Calculated properties

[CHGNet 0.3.0 (machine-learned potential)] ordered ZnTe0.75S0.25 (space group Cm, monoclinic), under uniaxial strain of +1% in the [010] direction: energy relative to the unstrained cell = 0.268 meV/atom, uniaxial stress, positive in tension = 0.329 GPa
[PBE+D4] AlPN2, two-dimensional crystal: electron affinity = 4.23 eV